DFT results

With GGA-PBEsol, we obtain for HgPbSe (P3m1) a lowest ω_opt(Γ) (< 0 if imaginary) of 60.28 cm⁻¹. Calculations on CsNaCdS2 (I-4m2) with HSE06 yield a lowest ω_opt(Γ) (< 0 if imaginary) of 34.20 cm⁻¹. With GGA-PBEsol, we obtain for L21 TiCo2Al (+2% strain along the [110] axis, no transverse cell relaxation) a lowest ω_opt(Γ) (< 0 if imaginary) of 210.7 cm⁻¹. With CHGNet 0.3.0 (machine-learned potential), we obtain for antiperovskite Ni3ZnC (+1.6% biaxial strain parallel to (001), zero out-of-plane strain) a lowest ω_opt(Γ) (< 0 if imaginary) of -32.22 cm⁻¹. With SevenNet-0 (machine-learned potential), we obtain for ZnCd2Al3Bi3Se3 (Cm) (in the ZnCd2Al3Bi3Te3 lattice) a lowest ω_opt(Γ) (< 0 if imaginary) of 37.11 cm⁻¹. Calculations on vanadium disulfide (P4_2/mnm) with r²SCAN yield a lowest ω_opt(Γ) (< 0 if imaginary) of 52.06 cm⁻¹. With PET-MAD-S 1.6 (machine-learned potential), we obtain for LiTlGeF6 (P312) a lowest ω_opt(Γ) (< 0 if imaginary) of 48.87 cm⁻¹. Calculations on Hg2Al (Cmmm) with r²SCAN yield a lowest ω_opt(Γ) (< 0 if imaginary) of -95.87 cm⁻¹. With GGA-PBEsol, we obtain for KNa2YCl6 (R3) a lowest ω_opt(Γ) (< 0 if imaginary) of 62.16 cm⁻¹, a mean high-frequency relative permittivity of 2.626, a static refractive index n(0) averaged over directions of 1.621 and a signed birefringence (n_ε − n_ω) of -0.001. With r²SCAN, we obtain for Li2TlAsCl6 (R-3) a lowest ω_opt(Γ) (< 0 if imaginary) of 33.52 cm⁻¹, a mean high-frequency relative permittivity of 3.481, a static refractive index n(0) averaged over directions of 1.866 and a signed birefringence (n_ε − n_ω) of -0.022. Calculations on Ni6In5Sn (R32) ([0001], [1-100] shear strain component = +0.75%) with GGA-PBEsol yield a lowest ω_opt(Γ) (< 0 if imaginary) of 65.22 cm⁻¹. With PET-OMAD-S (machine-learned potential), we obtain for ordered Sn0.25Si0.75 (Pmmn) (in the GeSi3 lattice) a lowest ω_opt(Γ) (< 0 if imaginary) of 34.22 cm⁻¹.